Simulation summary

Al(OH)2(H2O)-AsH2 cluster model of AlAs at the fourth transition state of its aqueous Al-As bond cleavage by H3PO4, 3 further explicit waters, etchant at 1 mol/L, a path on which the metal first binds the new group; at this point: Al-As breaks
functional: ωB97M-V/SMD//B3LYP-D4
WBI of the Al–As bond to the leaving group: 0.16
IAO charge on the central Al atom: 1.54 e
IAO charge on the leaving As: 0.16 e